DFT results

1. O/Au(111) system at an applied strain of +2%: HSE06 (our DFT code, free layers: 2, k points: 12, layers: 4, vacuum ang: 18) O adsorption energy at 1/4 ML coverage 0.243 eV, ΔΦ at 1/4 ML 0.77 eV
2. Na hopping along O-Sb(for Si⁴⁺)-O in amorphous SiO2, model D (around 16: Si-O-Si 115° and 123°): r2SCAN (CP2K, relaxed) energy of formation relative to the atom in the silicon crystal -5.46 eV, hop reaction energy (E_FS − E_IS) 0.121 eV
3. Σ5(310) grain boundary in copper with carbon atoms occupying interstices 1, 2 and 3: PET-MAD (a learned potential) segregation energy per point defect -0.0722 eV, interfacial energy of the grain boundary 0.774 J/m^2, GB excess volume 1.06 Å
4. H3Si-OSiF3 molecule: MP2 (PySCF) Si–O BDE 6.138 eV, F-atom reaction energy -0.505 eV, energy change on reaction with one CF radical -1.224 eV
5. Be hopping along Si⁰-Si¹⁺-O at a Si(111)/SiO2 interface, model E (entry 21: Si-Si 2.38 Å, Si-O-Si 127°) at -1.5% strain with charge +1: PET-MAD (a learned potential) hop reaction energy (E_FS − E_IS) -1.32 eV, activation energy for migration 0.0337 eV
6. Σ7(123) grain boundary in Ir with substitutional Cl at the tight site: PET-MAD (a learned potential) segregation energy per point defect -1.51 eV, interfacial energy of the grain boundary 0.552 J/m^2, GB excess volume 0.937 Å
7. (20-23) grain boundary in Ru with interstitial O at site 1: PET-MAD (a learned potential) segregation energy per point defect -2.26 eV, interfacial energy of the grain boundary 0.323 J/m^2, GB excess volume 0.402 Å
8. oxygen on a monolayer of Pt on Ir(111), after 1000 L of O2 at 350 K: kinetic Monte Carlo on BEEF-vdW (Quantum ESPRESSO) oxygen coverage θ_O 0.00 ML